Computed values

We ran DFT (r2SCAN) on tetragonal Lu₂MgNiCd [P4mm] and found that its ρ_calc is 8.56 g/cc, its signed distance to the hull of all other phases (positive above) is 20 meV/atom, its cohesive energy (E_coh) is 3.52 eV/atom and its electronic density of states at the Fermi level N(EF) is 0.45 per eV per atom. We ran r2SCAN+rVV10 on trigonal Cs₃Tl₂Br₉ [P-3m1] and found that its ρ_calc is 5.15 g/cc, its signed distance to the hull of all other phases (positive above) is 7 meV/atom and its cohesive energy (E_coh) is 2.74 eV/atom. When tetragonal YTiSi [P4/nmm] is calculated with DFT (r2SCAN), the ρ_calc is 4.41 g/cc, the signed distance to the hull of all other phases (positive above) is -36 meV/atom, the cohesive energy (E_coh) is 5.23 eV/atom and the electronic density of states at the Fermi level N(EF) is 0.40 per eV per atom. When tetragonal Rb₂Zn₅O₆ [P-4m2] is calculated with r2SCAN+rVV10, the ρ_calc is 5.30 g/cc and the cohesive energy (E_coh) is 3.60 eV/atom. We ran r2SCAN+rVV10 on rhombohedral BaInSiH [R-3m] and found that its ρ_calc is 4.69 g/cc, its signed distance to the hull of all other phases (positive above) is 99 meV/atom, its cohesive energy (E_coh) is 3.40 eV/atom and its electronic density of states at the Fermi level N(EF) is 0.04 per eV per atom. We ran DFT (r2SCAN) on Au2Hg2Pb [I4/mmm] and found that its ρ_calc is 14.36 g/cc, its signed distance to the hull of all other phases (positive above) is 84 meV/atom, its cohesive energy (E_coh) is 2.09 eV/atom and its electronic density of states at the Fermi level N(EF) is 0.25 per eV per atom. When trigonal ScS₂ [P-3m1] is calculated with DFT-PBE, the ρ_calc is 2.65 g/cc, the signed distance to the hull of all other phases (positive above) is 360 meV/atom, the cohesive energy (E_coh) is 4.67 eV/atom and the electronic density of states at the Fermi level N(EF) is 0.85 per eV per atom. We ran DFT (r2SCAN) on tetragonal SrLaCuO₄ [I4mm] and found that its ρ_calc is 6.41 g/cc and its cohesive energy (E_coh) is 5.50 eV/atom.